Computed values

Within r2SCAN+rVV10, a surface Mo atom (bonded to H and 10 Mo; level with the adsorbate-free surface's top heavy atom) beside reacted AlHMe2 (split into CH3Al (on Mo), H (on Mo) and CH3 (on Mo)) on bare Mo(110) surface (adsorbed at a surface density of 0.89 × 10¹⁴ per cm²) (remark: other products may be lower) is found to have a bond length Mo-H of 2.02 Å, a shortest bond length Mo-Mo of 2.65 Å and a longest bond length Mo-Mo of 3.17 Å.